compound; space group; system; functional; RMS atomic displacement from lattice sites [Å]; peak principal strain w.r.t. the perfect crystal of equal volume, any cell, error up to 2 percentage points [%]
cubic tantalum; Im3̄m, #229; randomly distributed substitutional Zr on Ta sites, 3.0 per 100 lattice sites; DFT (PBEsol); 0.03; 0.4
cubic scandium trialuminide; Pm3̄m, #221; randomly distributed substitutional Si on Al sites, 2.9 per 100 lattice sites, or 4% of the Al sites; DFT (PBEsol); 0.03; 0.2
cubic nickel monoaluminide; Pm3̄m, #221; randomly distributed substitutional Si on Al sites, 25.0 per 100 lattice sites, or 50% of the Al sites; DFT (PBEsol); 0.11; 0.6